DFT results

When orthorhombic Mg2CdIr9 (Imm2) is calculated with LDA (remark: doubtful: it includes the strain energy of another functional's geometry), the mixing energy relative to MgIr3 and CdIr3 in the Imm2 structure is -6.527 meV/atom.